Simulation summary

quaternary Heusler GaCoFeCr, nickel at the chromium position (Ni_Cr), 1 out of 8
functional: PBEsol
DOS within ~0.4 eV of E_F: 1.048 states/eV per atom
electron spin polarization in an energy window around E_F: 60.15 %
net spin magnetisation per cell: 16 Bohr magnetons
maximum atom-resolved spin moment: 1.391 Bohr magnetons

AlAgY (P31m), magnesium at the silver position (Mg_Ag) (next to 6 Al and 3 Y), 1 out of 9
functional: r2SCAN
lattice constant a: 7.255 Å
lattice constant c: 4.239 Å
average distance from the impurity site to the 9 nearest atoms: 2.881 Å
change in average atomic volume: 0.980 %

PbRhTiLi (F-43m)
functional: HSE06
lattice constant a: 6.322 Å
crystal density: 9.594 g cm⁻³
mean nearest-neighbour distance: 2.737 Å
average distance d_avg from Ti to the 8 nearest atoms: 2.737 Å

La2CoNiO6 (R-3), Mn substituting for Ni, 1 in 4
functional: PBEsol
remark: doubtful: the moment doesn't fit the electron count, so bands are partly filled on this k-mesh
DOS within ~0.4 eV of E_F: 0.528 states/eV per atom
electron spin polarization in an energy window around E_F: -36.83 %
net spin magnetisation per cell: 10.13 Bohr magnetons
maximum atom-resolved spin moment: 2.595 Bohr magnetons

CaNaP (1 1 0) (F-43m), t_film = 19.0 Å
functional: HSE06
electron affinity (EA): 2.23 eV

FrAg2CuSe2 (C2/m), neutral Ag-on-Cu antisite, 24-atom cell
functional: HSE06
theoretical width of the largest electronic gap close to E_F: 2.667 eV
theoretical HOMO-LUMO energy gap ΔE_HL: 2.667 eV

InNiSb (F-43m), (110) surface, 4.4 Å film
functional: r2SCAN
remark: doubtful
vacuum work function: 4.36 eV

BaY2S3 (P-3m1)
functional: PBEsol
average volume per atom: 23.2 A^3/atom

Nb2Ta2AsP7 (P1)
functional: r2SCAN
crystal density: 7.133 g cm⁻³
mean nearest-neighbour distance: 2.476 Å
lattice constant a: 4.754 Å
b-axis length: 6.613 Å
lattice constant c: 6.876 Å
average distance d_avg from As to the 6 nearest atoms: 2.639 Å

PdTi, slab cut parallel to the (100) plane, around 11 angstroms thick, outermost palladium swapped out for platinum
functional: LDA
DOS within ~0.2 eV of E_F: 1.200 states/eV per atom

Ga3N2As (P63mc), neutral Ga vacancy (next to 3 N), 48-atom cell
functional: GAM
remark: doubtful
net spin magnetisation per cell: 0.326 Bohr magnetons
maximum atom-resolved spin moment: 0.040 Bohr magnetons

Ga3In3S2Te4 (Cm), two-dimensional (2D) nanosheet, 3 monolayers
functional: HSE06+D3
theoretical E_gap: 1.74 eV

Sn2Ni9Sb (I4/mmm), neutral nickel vacancy (V_Ni) (site 3 of 4), periodic cell with 48 atoms
functional: HSE06
DOS within ~0.4 eV of E_F: 0.430 states/eV per atom

Mg3SSe2 (0 1 0) (Cc), t_film = 12.4 Å
functional: LDA
ionization energy: 6.37 eV

ZrZnCu2Se4 (I-42m)
functional: HSE06
median energy of optical transitions: 4.577 eV

Ga8Te3Se3S2 (Cm)
functional: HSE06+D3(BJ)
theoretical width of the largest electronic gap close to E_F: 1.544 eV
theoretical HOMO-LUMO energy gap ΔE_HL: 1.544 eV